First-principles data

* Al₄In₂N₃P₃ [No. 8]: PBEsol bulk modulus B0 113 GPa
* CrMn₂Mo₃V₆ [No. 65]: PBEsol mean bond length at the Mn site for 8-fold coordination 2.516 Å
* RhRuSnZn [No. 216]: HSE06 atomic volume 14.8 Å³/atom
* Mg3Zn2Se2Te3 [R3m]: PBEsol unit-cell parameter a 4.296 Å, unit cell dimension c 53.33 Å, volumetric mass density 4.351 g cm⁻³, avg. NN distance rNN 2.589 Å, shortest Mg–neighbor distance in the first coordination shell 2.567 Å, largest Mg–ligand distance in the first coordination shell 2.785 Å
* In2Al2P3As [P-4m2]: LDA atomic volume 22.8 Å³/atom
* ordered Ga₀.₂₅In₀.₇₅As₀.₇₅Sb₀.₂₅ [No. 8]: PBEsol arithmetic mean of the Voigt and Reuss shear moduli 27.43 GPa, E_VRH 70.47 GPa, Poisson's ratio (Voigt–Reuss–Hill average) 0.285, Vickers hardness (empirical model) 4.142 GPa, longitudinal sound speed in the polycrystalline material 4.036 km s⁻¹, aggregate shear-wave velocity VS 2.215 km s⁻¹
* HfPtTe₆Zr [No. 156]: r2SCAN-L (remark: doubtful: it includes the strain energy of another functional's geometry) formation energy -0.78 eV per atom
* HfNi₄Si₄Ta [No. 65], at 20 GPa: optB88-vdW theoretical energy band gap 0.00 eV
* Pb₅S₅SnTe [No. 156], -3% biaxial strain in the (11-20) plane, other dimensions held: LAK DOS within ~0.4 eV of EF 0.051 states/eV per atom
* BeSeTe₂Zn₂ [No. 186]: r2SCAN hole effective mass (harmonic mean over directions) 0.313 mₑ
* InB4P5 [R3m]: PBEsol DOS within ~0.2 eV of EF 0.162 states/eV per atom
* Mg2Zn3O5 [I-4m2], -2% biaxial strain in the (001) plane: HSE06 theoretical minimum direct energy gap 3.101 eV; vs experimental value: Zn0.6Mg0.4O (alloy, wurtzite, P63mc): optical gap = 4.35 eV (film, 298 K, direct-gap plot, excitonic edge, barrier layer, optical transmittance)